Calculated properties

Compound; Space group; System; Functional; Remark; Highest-frequency Γ mode without LO–TO splitting [cm-1]
intermetallic SrPd₂In; #194; -; HSEsol; without LO-TO splitting; 187
calcium ruthenium arsenide (CaRuAs); #187; -; SevenNet-l3i5 (machine-learned potential); without LO-TO splitting; 296
TiSn₃S₆Te₂; #156; uniaxial strain ∥ [112̄0]: -3%; rVV10; without LO-TO splitting; 330
Zr6C5; C2/m; -; PET-OMAD-S (machine-learned potential); without LO-TO splitting; 634